SiF2 adsorbed on silicon-terminated ZrSi2(021) (lattice axes c < a < b) / RPBE//rev-vdW-DF2 (remark: the same calculation in rev-vdW-DF2 missed its lab check) / ΔE_ads (negative for stable adsorption): -1.71 eV / ΔE_f (vs. HF(g), SiH4(g), H2(g)): -2.60 eV
Y_i in Si-rich a-SiN:H with 13 at.% H, charge q = +3, E_F − E_VBM = E_g/2, mean of the per-cell minimum-energy sites / DD-PBE0 on r²SCAN geometries (remark: not checked against measurements; the glass is a bond-switching model) / solution energy relative to an isolated Y atom: -2.89 eV
β-PbF2(111), reaction Pb* + pyridine(g) → Pb(py)* (py = pyridine) at a top Pb atom (originally bonded to 7 F), 1.35 nm² cell / HSE06-D3(BJ)//r²SCAN+rVV10 (remark: not checked against measurements) / reaction energy of the ligand uptake step: -0.67 eV
a-GaZnO (Ga:Zn = 2:1), Ga atom (bonded to 4 O at 1.79 to 1.91 Å) (the lower in coupling of 2 such), pristine, quenched model 7 / LAK on r²SCAN geometries (remark: such values missed their lab check; a learned potential made the glass) / ⁷¹Ga NMR quadrupolar coupling parameter C_Q: -18.1 MHz
aqueous cleavage of the Si-H bond of Si-H on the dimer of a nine-atom cage cut from Si(100) and capped with H (a cluster model of silicon) by F⁻ with NH4⁺, 3 extra explicit H2O, [preassociated etchant] = 1 M, associative mechanism / ωB97M-V/C-PCM//B3LYP-D4 (remark: this method missed its lab check; the change with temperature is unreliable) / log10 of the pseudo-first-order Eyring rate constant per bond in s⁻¹ at 80 °C and 1 mol/L preassociated etchant: -6.5
O vacancy near the o-HfO2(100)/a-SiO2 interface, 1.8 Å into the orthorhombic HfO2 from interface 1, total charge 0, reaction: the O vacancy + H2 → 2 H on its cations / DFT-HSE06 (remark: one path at one site in one model; an end point may not be fully relaxed; the path dips below its end; not checked against measurements) / ΔE = E_final − E_initial: -1.13 eV
amorphous HfO2 with a surface fluorine density of 6.7 nm⁻², O atom (bonded to H and C, and to Hf of the surface; donating an H bond to O) of intact adsorbed hexafluoroacetylacetone (enol), θ = 0.84 nm⁻² / r²SCAN+rVV10 (remark: one small patch, and a learned potential made the glass; the surface is metastable, as it has a lower form; a bond of the surface opens) / bonded O–H distance: 0.99 Å / bonded O–C distance: 1.36 Å / O(adsorbate)-Hf(surface) bond distance: 2.67 Å / H···O distance of the donated hydrogen bond: 1.82 Å / height h above the top non-H atom of the adsorbate-free slab: -1.1 Å
amorphous In-Ga-Zn oxide (In:Ga:Zn = 2:1:3), O atom (bonded to 1 In and 3 Zn; 2.80 Å from the defect) at interstitial H (charge -1; as H on metal; nearest metals Zn at 1.6 Å, In at 1.9 Å, Zn at 2.4 Å, Zn at 2.5 Å and Ga at 2.9 Å) / LAK on r²SCAN geometries (remark: such values missed their lab check; a learned potential made the glass; usually not the lowest form at this charge) / ¹⁷O quadrupolar coupling constant C_Q: 2.19 MHz
tungsten (space group Im-3m), ordered alloy formed by replacing 1 out of every 16 W atoms with Ag, uncharged W15Ag ordered cell, symmetry Pm-3m, pulled along [100] under uniaxial stress / DFT-r2SCAN / [010] lateral strain at a longitudinal tensile strain of 15%: -4.9 % / [010] lateral strain at a longitudinal tensile strain of 16.3%: -5.4 % / [010] lateral strain at a longitudinal tensile strain of 17.5%: -5.8 % / [010] lateral strain at a longitudinal tensile strain of 18.1%: -6.1 % / [010] lateral strain at a longitudinal tensile strain of 18.8%: -6.5 % / [010] lateral strain at a longitudinal tensile strain of 20%: -7.1 %
a-InZnO (In:Zn = 2:1), O atom (neighbours In at 2.07 Å (which has 5 O), In at 2.13 Å (5 O), In at 2.15 Å (6 O)), pristine structure from quench run 3, 1 eV line broadening, absolute energy scale set by the measured peak of ZnO / r²SCAN with half a core hole (remark: such values missed their lab check; a learned potential made the glass) / photon energy at which the O K-edge absorption cross section first reaches 0.25 Mb: 531.15 eV / O K-edge XAS intensity-weighted average energy (IWAE, 528–548 eV): 538.44 eV / O K-edge XANES peak energy (peak 1 of 3): 533.2 eV / photon energy of O K-edge absorption peak 2 of 3: 538.2 eV / O K-edge absorption peak energy (3rd of 3 peaks): 546.8 eV
diamond(111), with one H on each top C atom, ordered monolayer of the alkene C8H8 (C-H* + R-CH=CH2 → C-CH2CH2R*, R = phenyl), 4.56 molecules per nm², 2 per cell / rev-vdW-DF2 / average number of bonds to the surface: 1 per molecule / mean bond length from the molecule's C to the surface's C: 1.59 Å
bare β-Ga2O3(010), ordered monolayer of the amine C10H6F17N (R-NH2 → RNH2*, R = 1H,1H,2H,2H-perfluorodecyl), 1.46 molecules per nm², 1 per cell / r²SCAN+rVV10 on rev-vdW-DF2 geometries (remark: not checked against measurements; the uncoated surface has a lower, rebuilt form) / monolayer formation energy per molecule from the uncoated substrate and the vapor (negative values favorable): -2.94 eV
bulk BAs (F-43m) in which 1.56% of the boron sites are occupied by silicon (impurity density 5.7×10²⁰ cm⁻³), periodic neutral impurities, r2SCAN lattice of the undoped host, spin-orbit coupling neglected / LAK on r²SCAN geometries (remark: the same calculation in HSE06 missed its lab check) / height of the Fermi level above the valence band top: 1.852 eV / electron optical effective mass: 0.341 m₀ / ħω_p: 1.52 eV
hexagonal silicon carbide (space group P63mc), O_C at the C core of the basal-plane 90° Shockley partial dislocation, 4H polytype, Burgers vector 1/3⟨1-100⟩, line along ⟨11-20⟩, glide plane (0001), core structure: glide set, with the single-period reconstruction, one defect per 12.3 Å of line / DFT-r2SCAN (remark: this method missed its lab check in Si; the clean core has a lower form, which was corrected for) / defect–dislocation interaction energy, attraction counted as positive, Fermi energy 0.51 eV above the valence band edge: 1.79 eV / defect–dislocation interaction energy, attraction counted as positive, Fermi energy 2.07 eV above the valence band edge: 4.45 eV
a-InZnO (In:Zn = 1:5), O atom (bonded to 1 In and 3 Zn at 2.00 to 2.08 Å), pristine, quenched model 6 / r²SCAN with semicore states (remark: such values missed their lab check; a learned potential made the glass) / ¹⁷O quadrupolar coupling constant C_Q: -2.44 MHz
antiparallel bilayer of boron phosphide in Ab Cb stacking, stacking notation starts at the bottom, capitals mark anions / optB86b-vdW (remark: not checked against measurements) / energy relative to Ab Ba stacking: -49.07 meV per unit cell / vertical separation between the closest atomic planes of neighboring layers: 3.585 Å / interlayer shear mode of rigid layers: 34.5 cm^-1 / rigid-layer breathing mode frequency: 73.2 cm^-1
GaN(0001) with 3 F per 4 outermost Ga atoms, ligand transfer F* + SiHCl(CH3)2 → Cl* + SiHF(CH3)2, which hands Cl to a top Ga atom (originally bonded to 3 N and 3 F), 1.40 nm² supercell / r²SCAN+rVV10 (remark: this method missed its lab check on barriers; a barrierless path may exist; a higher saddle may lie on the way; a more strongly bound state lies off this path; other bonds change too; the polar slab has an unscreened field) / overall barrier including desorption (largest rise from any state to a later one): 1.30 eV
atomic P on the TiN(100) surface, 1.4 P/nm², most stable site / rev-vdW-DF2 / z(P) − z(top atoms of clean surface): 1.58 Å / r(P–nearest N): 1.75 Å / Bader net atomic charge Q(P): -0.05 e
Si on C's site near the interface of nitrided SiO2 on the polar faces of 4H-SiC, 3.1 Å into the 4H-SiC from interface 2, the C face, (000-1), of 4H-SiC against nitrided SiO2, at a site bonded to 4 Si, Fermi level at the VBM of 4H-SiC, against Si and graphite / DFT-HSE06 (remark: one site in one model; not converged with the cell's size; not checked against measurements) / formation energy of the defect with charge q = +1: 2.92 eV
β-silicon nitride (space group P63/m), B(Si)–Si(N) pair, 3-fold Si-coordinated N site, mean distance 1.73 Å, total magnetic moment 0 μB for q = +2 and 1 μB for q = +1 / HSE06 + one-dimensional multiphonon theory (remark: depends on where the coupling is taken; such values missed their lab check badly, and real capture can be far faster) / direct non-radiative multiphonon capture cross-section for holes at room temperature, defect initially in charge state +1: 1.1e-19 cm² / direct non-radiative multiphonon capture cross-section for holes at 150 K, defect initially in charge state +1: 7.3e-21 cm² / direct non-radiative multiphonon capture cross-section for holes at 450 K, defect initially in charge state +1: 3.6e-19 cm² / nonradiative hole capture coefficient at room temperature, direct multiphonon emission, for a centre initially in charge state +1: 1.2e-12 cm³/s / activation energy of the hole capture cross section near 300 K for charge state +1: 0.09 eV
ZrO2 (space group P42/nmc), La on Zr's site / r²SCAN with HSE06 band edges (remark: this method missed its lab check) / q_max (stable charge states): 1 e / lowest stable defect charge state: -1 e
the gas-phase protolysis Rh(acac)(cod) + CH3CH(CH3)OH → Rh(CH3CH(CH3)O)(cod) + Hacac, Hacac: acetylacetone (enol), acac: acetylacetonate, cod: 1,5-cyclooctadiene / PW6B95-D3(BJ)//ωB97X-D3(BJ) (remark: the same calculation in ωB97M-V missed its lab check on transition metals' reaction enthalpies) / reaction enthalpy ΔH_r (298 K): 123.2 kJ/mol
free-standing (101) slab of tetragonal (P42/nmc) ZrO2 with 6 cation layers, indexed on a 3.6 × 3.6 × 5.2 Å cell, with 2 H2O taken up on each face, doped with 1 La for Zr and 1 interstitial H per 45 Å² cell, dopants in the outermost cation layer / r²SCAN on r²SCAN+rVV10 geometries (remark: not checked against measurements; includes a lasting rearrangement of the host) / energy of solution of hexagonal La2O3 with uptake of H2O and formation of monoclinic ZrO2: -1.514 eV per La
C replacing O, plus added F, near the interface of an amorphous HfO2 layer on amorphous InGaZnO4, 3.1 Å deep in a-InGaZnO4, measured from interface 1 / DFT-r2SCAN (remark: one site in one model; shallow levels aren't counted; includes a wider rearrangement of the stack) / charge state stable throughout the band gap of amorphous InGaZnO4: 5 e